Calculated properties

Nb$_3$TiCN$_2$ (Imm2)
functional: PBEsol
Debye temperature from elastic wave velocities: 655.0 K

BaScSiF (P4/nmm)
functional: PBEsol
compression modulus: 44 GPa

YZn$_3$Ni$_2$ (Cmmm)
functional: r2SCAN
cell volume per atom: 15.1 Å3/atom

Ca$_2$Cu$_3$Sn (R-3m)
functional: r2SCAN
intrinsic resistivity at 300 K: 21.0 uOhm cm

B$_7$N$_6$Sb (R3m)
functional: HSE06
ΔH$_f$: -0.64 eV/atom

Ag1 Li1 Mg1 Se3 Si1 Te1 (P1, no. 1)
functional: r2SCAN
cell volume per atom: 25.7 Å3/atom

cubic BaFeO$_3$ (Pm-3m), P = 3 GPa
functional: HSE06
theoretical E$_{gap}$: 0.00 eV

Cr6S (P-31m)
functional: GAM
lowest Γ-point phonon frequency excluding acoustic modes (imaginary reported as negative): 100.9 cm-1

Li$_2$TlPO$_4$ (I-42m)
functional: HSE06
remark: doubtful
m$_h$* (harmonic average over directions): 0.872 m0

TiHf3 (P4/mmm)
functional: vdW-DF3-opt1
cell volume per atom: 20.1 Å3/atom

AuGeAs (R3m)
functional: r2SCAN
static dielectric constant κ: 12.6

CoPdNi$_4$ (P3m1), +2.4% [11-20] uniaxial strain, lateral dimensions fixed
functional: EAM (force field)
remark: without LO-TO splitting
highest-frequency Γ mode without LO–TO splitting: 296 cm-1

W$_3$MoS$_2$Se$_6$ (Pmm2)
functional: GFN1-xTB (tight binding)
remark: doubtful: it relaxed to a cell whose proportions differ from the given one's by over 8%
cell volume per atom: 18.5 Å3/atom

K$_2$CdBr$_2$Cl$_2$ (C2/m)
functional: r2SCAN
lowest Γ-point phonon frequency excluding acoustic modes (imaginary reported as negative): 51.99 cm-1

Al$_3$PAs$_2$ (Imm2), under biaxial strain of -3% in the (001) plane
functional: GFN1-xTB (tight binding)
elastic strain energy: 11.69 meV atom⁻¹
mean in-plane stress σ$_∥$ (positive = tensile): -3.039 GPa

Zn$_2$Si (Fm-3m)
functional: MS-B86bl
cell volume per atom: 16.8 Å3/atom

VFeCoGa (F-43m), under biaxial strain of -1.6% in the (001) plane
functional: r2SCAN
net spin moment: 0.26 μB/atom

CsKLi2Se2 (P4mm)
functional: mBEEF
theoretical E$_g$^dir: 3.039 eV

Li$_2$TlGaTe$_4$ (I-4), -1% uniaxial strain parallel to [001]
functional: PBEsol
remark: doubtful
average electronic part of the relative permittivity: 8.888
orientationally averaged refractive index in the long-wavelength limit: 2.981

Al$_2$S$_3$ (aluminium sulfide) (C2/m), under biaxial strain of -3% in the (001) plane
functional: vdW-DF
theoretical E$_{gap}$: 2.28 eV
experiment: unstrained Al2S3 (wurtzite): band gap = 4.1 eV (298 K)

MnCoNiZn (F-43m)
functional: PET-OMat-S (machine-learned potential)
ΔH$_f$: -0.12 eV/atom

NbVF$_6$ (I4/mmm)
functional: PBEsol
a: 5.642 Å
c: 7.916 Å
volumetric mass density: 3.398 g/cc
mean NN distance: 1.980 Å
smallest first-neighbour distance of niobium: 1.986 Å
longest Nb bond length in the first coordination shell: 2.005 Å

TiCr3N4 (Pm-3m)
functional: PBEsol
remark: not the ground state
cell volume per atom: 8.7 Å3/atom

CaS (calcium sulfide) (P6$_3$/mmc)
functional: PBEsol
theoretical E$_g$^dir: 2.624 eV
experiment: CaS (NaCl type, Fm-3m): smallest direct gap = 5.34 eV (single crystal, 2 K, direct gap at X point)